At the r²SCAN+D4 level, Cd3Sb2S4Br4 in C2/m, #12 shows a ΔEf of -0.72 eV per atom.
At the r2SCAN level, Li2CdSiO4 in I-42m, #121 shows a ΔEf of -2.38 eV per atom.
At the HSE06 level, NaBCNH3 in P-3m1, #164 shows a ΔEf of -0.25 eV per atom.
According to r²SCAN+rVV10, ZrSnTe in P4/nmm, #129 has a ΔEf of -0.83 eV per atom.
According to r2SCAN, ScSiTe in P-3m1 has a ΔEf of -0.76 eV per atom.
At the r2SCAN level, CaHgGa in P-6m2, #187 shows a ΔEf of -0.54 eV per atom.
At the r²SCAN+rVV10 level, TlCl3 (thallium(III) chloride) in C2/m, #12 shows a ΔEf of -0.94 eV per atom. Measurements on it find a formation enthalpy of -0.816 eV/atom (monoclinic, 298 K).
At the r2SCAN level, NaBiF4 (sodium bismuth fluoride) in P3, #143 shows a ΔEf of -2.76 eV per atom.
At the r²SCAN+rVV10 level, Cs2GeP2 in Ibam shows a ΔEf of -0.53 eV per atom.
According to r²SCAN+rVV10, Hg3Cl2 in I4/mmm has a ΔEf of -0.49 eV per atom.
At the HSE06 level, CsNbMoO6 in Imma shows a ΔEf of -2.31 eV per atom.
According to r2SCAN, Ca2ZnGe3 in P63/mmc has a ΔEf of -0.57 eV per atom.
According to r²SCAN+rVV10, InGaS3 in Ama2 has a ΔEf of -0.79 eV per atom.
According to r2SCAN, PtZnSb in F-43m has a ΔEf of -0.47 eV per atom.
At the r²SCAN+rVV10 level, HfZrSiCl2 in P3m1, #156 shows a ΔEf of -1.42 eV per atom.
At the r²SCAN+D4 level, YCI in C2/m, #12 shows a ΔEf of -1.06 eV per atom.